Calculated properties

compound & space group & case & expt. & functional & remark & result \\
\hline
alpha-quartz SiO2 & P3221 & (0001) surface, 5.5 Å film & SiO2 (amorphous): electron affinity 0.9 eV (298 K) & RPBE & - & electron affinity 4.51 eV \\
(11$\bar{2}$0)-oriented BGaP$_2$ surface & P3m1 & film 5.2 angstroms in thickness & - & PBEsol & - & electron affinity 5.30 eV \\
PbFCl-type BaFI & - & point defect Br$_{\mathrm{I}}$, 1 of 8 replaced & - & PBE & - & lattice constant a 4.626 Å; lattice constant c 8.374 Å; mean distance from the doped site to its 18 nearest neighbours 3.998 Å; change in volume per atom -1.622 % \\
(110)-oriented antifluorite Mg$_2$Sn surface & Fm$\bar{3}$m & film 11.9 angstroms in thickness & - & PBEsol & - & work function 3.90 eV \\
(11$\bar{2}$0)-oriented AlAsInP surface & P3m1 & film 4.1 angstroms in thickness & - & PBE+D3(BJ) & doubtful: it includes the strain energy of another functional's geometry & surface energy 0.71 J/m2 \\
ScNbB4 & Pmmm & C substituting for B (site 2 of 2), 1 in 16 & - & PBE & - & substitution energy 1.44 eV \\
CHf$_2$N$_2$Zr & P3m1 & point defect Cl$_{\mathrm{C}}$, 1 of 4 replaced & - & PBE & doubtful: it includes the strain energy of another functional's geometry & substitution energy 2.97 eV \\
(110)-oriented Si$_4$TiW surface & F222 & film 8.2 angstroms in thickness & - & rev-vdW-DF2 & - & density of states within about 0.2 eV of the Fermi level 0.523 states/eV per atom \\